r2SCAN+rVV10 gives one O2 molecule on free-standing monolayer h-BN with a triangular 16-atom hole (ten B and six N) whose 12 rim atoms are replaced by O (the relaxed defect's two sides differ, and one is called the upper, in its physisorption well on the upper side) a O-O bond length in the molecule of 1.224 Å, a largest displacement of an atom of the sheet of 0.03 Å and a net spin moment of 2 μB.